Calculated properties

With hybrid DFT (HSE06), we obtain for TaMn₂S₆ [C2/m] (remark: doubtful: the k-mesh, or the interpolation on it, may be too coarse) a net spin moment of 0.8 μB per atom.
With DFT (PBEsol), we obtain for Na₂TiO₃ [C2/c] an enthalpy of formation of -2.5 eV per atom. In experiments on Na2TiO3 (phase not stated), the formation enthalpy is -380 kcal/mol (298 K).
With hybrid DFT (HSE06), we obtain for ordered Cd₀.₂Zn₀.₈Se₀.₂S₀.₆Te₀.₂ [C2] a theoretical band gap of 1.4 eV.
Calculations on CoPdSi(100) [P4/nmm] (14.0 Å thin film) with BEEF-vdW (remark: doubtful: it includes the strain energy of another functional's geometry) yield an E_surf of 2.0 J m⁻².
Calculations on Ta₄MoCr(110) [P4/mmm] (8.9 Å thin film) with HSE03 yield a D(E) averaged from about 0.2 eV below to about 0.2 eV above E_F of 0.684 states/eV per atom.
With DFT (PBEsol), we obtain for Heusler TiCo₂Sn(110) [Fm-3m] (4.2 Å thin film) a D(E) averaged from about 0.2 eV below to about 0.2 eV above E_F of 1.046 states/eV per atom and a maximum local spin moment of 0.000 Bohr magnetons.
Calculations on Cu₃In(100) [I4/mmm] (5.7 Å thin film) with BEEF-vdW yield a work function of 4.6 eV.
With PET-OMat-S (machine-learned potential), we obtain for Rh₃Co₂Al₅ [P2/m] a compression modulus of 182 GPa.